DFT results

Task: estimate the r²SCAN molecular dynamics result for the recoil ejection of W from the surface of bare WC(0001), ending in W (kick along the outward normal to the W atom, which has 3 W-C bonds to the surface and is outermost, 0.88 nm² cell at 0 K, one trajectory after a recoil of 13.21 eV).
Answer: kinetic energy of the W along the normal (at 15.29 fs) 10.61 eV, kinetic energy of the W along the normal (at 30.88 fs) 7.52 eV, kinetic energy of the W along the normal (at 49.08 fs) 5.92 eV, kinetic energy of the W along the normal (at 72.47 fs) 4.32 eV, kinetic energy of the W along the normal (at 98.46 fs) 2.86 eV and kinetic energy of the W along the normal (at 129.66 fs) 1.69 eV